compound & case & method & remark & 0 K thermochemical threshold energy [eV] \\
\hline
the gas-phase dissociative ionization e⁻ + Sc(OH) → Sc + OH⁺ + 2 e⁻ & - & ωB97M-V//ωB97X-D3(BJ) & not checked against measurements; spin-contaminated & 17.81 \\
the gas-phase dissociative electron attachment e⁻ + MoCl4(OH) → MoCl4 + OH⁻ & - & PBE0-D3(BJ)//ωB97X-D3(BJ) & not checked against measurements & 0.85 \\
the gas-phase dissociative electron attachment e⁻ + ZrCl2(OH)2 → ZrCl2(OH) + OH⁻ & - & B2GP-PLYP-D3(BJ)//ωB97X-D3(BJ) & not checked against measurements & 3.68 \\
dissociative electron attachment to gas-phase AlCl3(AsH3) giving AlCl2(AsH3)⁻ (a weakly bound complex of fragments) + Cl & - & CCSD(T)//ωB97X-D3(BJ) & not checked against measurements & 3.12 \\
electron-induced loss of a singly charged chlorine cation from gas-phase NbF2Cl3 leaving neutral NbF2Cl2 and 2 free electrons & - & ωB97M-V//ωB97X-D3(BJ) & not checked against measurements & 16.09 \\
the gas-phase ion-pair formation e⁻ + AlH2(NHMe) → AlH(NHMe)⁺ + H⁻ + e⁻ & - & CCSD(T)//ωB97X-D3(BJ) & not checked against measurements & 9.68 \\
the gas-phase ion-pair formation e⁻ + GaMe2(dmae) → GaMe2⁻ + dmae⁺ (rearranged) + e⁻ & dmae: 2-dimethylaminoethoxo & PBE0-D3(BJ)//ωB97X-D3(BJ) & not checked against measurements & 8.60 \\
the gas-phase ion-pair formation e⁻ + PHBr → PBr⁺ + H⁻ + e⁻ & - & CCSD(T)//ωB97X-D3(BJ) & not checked against measurements & 11.27 \\